Simulation summary

At the r2SCAN meta-GGA level, BiSiAsO5 (P21) shows a formation energy per atom of -1.90 eV per atom.

At the HSEsol level, Ba3Ge4Te (I4/mcm) shows a calculated band gap of 0.84 eV.

At the r²SCAN+rVV10 level, CaSiS3 (C2/c) shows a shear modulus of 24 GPa and a tensile modulus of 62 GPa.

At the r2SCAN meta-GGA level, MgPt3 (P63/mmc) shows a net spin moment of 0.00 Bohr magnetons per atom.

According to r²SCANh, LiMg5Nb5O17(SO4) (P1) has a formation energy per atom of -2.75 eV per atom.

At the r²SCAN+D4 level, LiBiSeI2 (P3c1) shows a density of 5.24 g cm⁻³ and an energy above the convex hull of competing phases of 48 meV/atom.

At the r2SCAN meta-GGA level, AcPdTl (P63/mmc) shows a net spin moment of 0.00 Bohr magnetons per atom.

At the r2SCAN meta-GGA level, Ti2SiC MAX phase shows an E_form of the lowest-energy stoichiometric antisite pair of 3.56 eV.

According to r2SCAN meta-GGA, the (110) face of langbeinite-type Rb2Mg2W3O12 (remark: perhaps lowered by a distortion) has a γ_surf of 0.48 J/m².

According to r2SCAN meta-GGA, Y5O4 (P63/mmc) has a specific surface energy of the easiest face in its most favourable termination of 0.93 J/m² and a work function Φ for the most stable facet and termination of 2.43 eV.

At the r²SCAN+rVV10, for its lowest face level, BaB2S (P4/nmm) shows a surface formation energy per unit area of 0.31 J/m² and an ionization potential of the surface of 4.46 eV.

According to r2SCAN meta-GGA, Sr3Cd3Si4O14 (P1) has a volume of 14.6 Å^3/atom.